## O1 Zr2 (space group #164), (11-20)-oriented surface, film thickness 6.5 Å
DFT-r2SCAN results
mean distance to the nearest neighbour: 2.171 Å
distance between the film's outermost nuclei: 4.735 Å
shortest distance between two atoms: 2.138 Å

## AgAl5 (space group P-3m1), (10-10) surface, 7.4 Å film
mBEEF results
work function: 4.36 eV

## Au1 Cu7 In1 (space group #44)
DFT-PBEsol results
volume: 13.1 Å³/atom

## Cr1 P8 Ti1 (space group #5)
DFT-r2SCAN results
remark: doubtful
formation energy: -0.39 eV/atom

## Ti3FeRh2 (space group P4/mmm)
DFT-r2SCAN results
density of states within about 0.2 eV of the Fermi level: 0.813 states/eV per atom

## Cu6 Ni1 Pt1 (space group #12)
DFT-PBEsol results
elastic Debye temperature: 343.5 K

## N4 Ta2 Zn1 (space group #227)
DFT (LDA) results
formation energy: -1.40 eV/atom

## Co2 Sc3 Zn3 (space group #157), Al on the Zn site (AlZn), substituted fraction x = 1/9
HISS results
remark: doubtful: it relaxed to a cell whose proportions differ from the given one's by over 8%
density of states within about 0.4 eV of the Fermi level: 0.426 states/eV per atom

## K4Ta3BiO12 (space group Im-3m), Ti substituting for Ta, 1 in 6
DFT-PBEsol results
remark: doubtful
net spin moment of the cell: 0.316 μB
largest spin moment on one atom: 0.021 μB

## Ag3 In1 Zn3 (space group #176), neutral Zn-on-Ag antisite defect (ZnAg), 28-atom supercell, referenced to the pure elements
MACE-MPA-0 (machine-learned potential) results
formation energy: 0.21 eV

## TiFe2Ir (space group F-43m), neutral Ti vacancy, 32-atom cell, from the pure elements
DFT-r2SCAN results
remark: doubtful: it includes the strain energy of another functional's geometry
formation energy: 3.18 eV

## Ni1 Pt1 W1 (space group #107), (110)-oriented surface, film thickness 9.6 Å
DFT-PBEsol results
surface energy: 2.96 J/m2

## Cu1 In4 Mg1 (space group #140), neutral Cu-on-In antisite defect (CuIn), cell size N_atoms = 24
DFT-r2SCAN results
largest shift of a host atom: 1.335 Å

## ordered Ta0.6Nb0.4N (space group #187), neutral Nb vacancy (VNb), 40-atom supercell, referenced to the pure elements
DFT-HSE06 results
remark: doubtful: it includes the strain energy of another functional's geometry
formation energy: 4.70 eV

## ordered ZnZr0.5Ti1.5O5 (space group #8)
DFT-r2SCAN results
formation energy: -2.94 eV/atom

## Ga2 Ge3 N8 Zn3 (space group #81), neutral Ga vacancy (VGa) (site 2 of 2), 32-atom supercell, referenced to the pure elements
DFT-HSE06 results
remark: doubtful: it includes the strain energy of another functional's geometry
formation energy: 7.56 eV